Simulation summary

Q: What does optB88-vdW//rev-vdW-DF2 give for the reaction CCCHCHCC* → CCHCHCC* + C* on Ir(100) (remark: the same calculation in rev-vdW-DF2 missed its lab check)?
A: The forward activation barrier from the adsorbed reactant is 1.33 eV.

Task: estimate the RPBE//rev-vdW-DF2 result for splitting of Rh(CH2CHCH2)2(CH2CHCH)* into co-products Rh(CH2CHCH2)2* and CH2CHCH* on the (100) face of rhodium (remark: a bond is so stretched that an adsorbate may be little more than its pieces; the path may not begin at the reactant's pose).
Answer: forward activation barrier from the adsorbed reactant 0.16 eV

Task: estimate the optB88-vdW//rev-vdW-DF2 result for HCOOH(a) → HCO(a) + OH(a) on Ru(0001) precovered with 2.9 × 10¹⁴ CH2CHCH2/cm² (slab cell with a surface area of 1.02 nm²) (remark: the same calculation in rev-vdW-DF2 missed its lab check on clean surfaces' barriers).
Answer: forward activation barrier from the adsorbed reactant 0.12 eV and ETS(covered) − ETS(clean), both relative to the gas phase -0.17 eV

Q: What does RPBE//rev-vdW-DF2 give for the elementary step CH3CH2I* → C2H5* + I* on PF3-covered Mo(110) with 3.6 preadsorbed PF3 per nm² (slab cell with a surface area of 1.12 nm²) (remark: further bonds break past the saddle)?
A: The forward activation barrier from the adsorbed reactant is 0.23 eV, the reverse reaction barrier with respect to separately adsorbed products is 2.07 eV and the ETS(covered) − ETS(clean), both relative to the gas phase is -0.15 eV.